Computed values

S$_8$Sn$_3$Zr [C2/m, No. 12], uniaxial [010] strain of -0.5% by PBE+D3(BJ) -> volume 22.4 Å³/atom